According to RPA, on RPBE's structures, the (101) surface of TaRh (P4/mmm) (sites: 1) has a ΔE_H* (RPA) of -0.78 eV.